When the reaction Mo(NtBu)2(NMe2)* + H2 → MoH(NtBu)(NHtBu)(NMe2)* on amorphous Si3N4 with 4.3 NH2 and 4.3 NH per nm², carrying the product of N-H* + Mo(NtBu)2(NMe2)2 → N-Mo(NtBu)2(NMe2)* + HNMe2 (2.33 nm² cell, gas at 10 Pa) is calculated with transition-state theory on optB88-vdW//r2SCAN+rVV10 (remark: not checked against measurements; its edge-sharing tetrahedra may be unusually reactive; one patch of a glass that a learned potential made; the slab has a lower form; with estimated vibrations), the decadic logarithm of the rate coefficient in s⁻¹ for reaction out of the adsorbed state at 250 °C is -2.4. We ran transition-state theory on ωB97M-V//r2SCAN+rVV10 on the reaction [C2H3O2]* + MoO2Cl2 → Cl* + [C2H3O2]MoO2Cl at a full inhibitor layer of acetic acid (bound by AcOH + OH* → C2H3O2* + H2O; 0.7 per nm²) on methylated amorphous SiO2 (a model of SiOCH), with 2.8 Si-CH3 and 1.4 OH per nm² (1.45 nm² cell, gas at 10 Pa) (remark: not checked against measurements; an unconfirmed saddle; one patch of a glass that a learned potential made; the slab may have a lower form; with estimated vibrations) and found that its decadic logarithm of the rate coefficient in s⁻¹ for reaction out of the adsorbed state at 400 °C is 2.5. We ran transition-state theory on optB88-vdW//r2SCAN+rVV10 on the reaction O-H* + Ru(tmm)(CO)3 → O-Ru(CO)3(tmm·H)* (Ru(tmm)(CO)3 = tricarbonyl(trimethylenemethane)ruthenium) at a full inhibitor layer of acetylacetone (enol) (bound by Hacac + OH* → C5H7O2* + H2O; 3.3 per nm²), less one molecule per cell, on amorphous HfO2 with 6.7 OH per nm² (1.19 nm² cell, gas at 10 Pa) (remark: not checked against measurements; a higher saddle may lie on the way; an unconfirmed saddle; one patch of a glass that a learned potential made; with estimated vibrations) and found that its decadic logarithm of the rate coefficient in s⁻¹ for reaction out of the adsorbed state at 250 °C is -5.3.